Y<sub>2</sub>Ni<sub>2</sub>O<sub>7</sub> (Fd-3m, No. 227) by r²SCAN => bulk modulus B<sub>0</sub> 208 GPa
Rb<sub>2</sub>Th<sub>4</sub>SbO<sub>4</sub>(AsO<sub>4</sub>)<sub>5</sub> (C2, No. 5) by r²SCAN => bulk modulus B<sub>0</sub> 75 GPa
MgCoGe (P4/nmm, No. 129) by r²SCAN => bulk modulus B<sub>0</sub> 90 GPa
Ti<sub>4</sub>Nb<sub>2</sub>InB<sub>10</sub>S<sub>2</sub> (P-6m2, No. 187) by r²SCAN => bulk modulus B<sub>0</sub> 155 GPa
Zn<sub>4</sub>B<sub>6</sub>O<sub>12</sub>Te (I-43m, No. 217) by r²SCAN => bulk modulus B<sub>0</sub> 189 GPa
Hg<sub>2</sub>Zn<sub>2</sub>TeSe<sub>3</sub> (C2, No. 5) by r2SCAN+rVV10 => bulk modulus B<sub>0</sub> 56 GPa
BiMg<sub>2</sub>HgAl<sub>5</sub>Te<sub>9</sub> (P1, No. 1) by r2SCAN+rVV10 => bulk modulus B<sub>0</sub> 32 GPa
V<sub>2</sub>O<sub>5</sub> (vanadia) (P2<sub>1</sub>2<sub>1</sub>2<sub>1</sub>, No. 19) by r2SCAN+U => bulk modulus B<sub>0</sub> 33 GPa [experiment: V2O5 (Pmmn): bulk modulus 50 GPa]
YFe<sub>11</sub>Si (P4/nmm, No. 129) by r²SCAN => bulk modulus B<sub>0</sub> 130 GPa
Si<sub>9</sub>N<sub>11</sub> (P6/m, No. 175) by r²SCAN => bulk modulus B<sub>0</sub> 189 GPa
CsKIn<sub>2</sub>F<sub>6</sub> (Cm, No. 8) by r2SCAN+rVV10 => bulk modulus B<sub>0</sub> 35 GPa
La2Ni3 (Cmcm) by r²SCAN => bulk modulus B<sub>0</sub> 65 GPa